crystal; symmetry; case; functional; mean electron effective mass [electron masses]
I3PbRb; Pnma, No. 62; -; PBEsol; 0.45
InS; -; 2D slab, +3.2% in-plane uniaxial strain perpendicular to the shortest lattice vector, other dimensions fixed; PBEsol; 0.22
Mg4O8SiSn; P3m1, No. 156; -; r2SCAN; 0.45
Mg4Zn3O7; R3m; at 2 GPa; PBE; 0.32